Computed values

HSE06 run on CaBeSiO4 [#82] finished: E_f = -3.04 eV/atom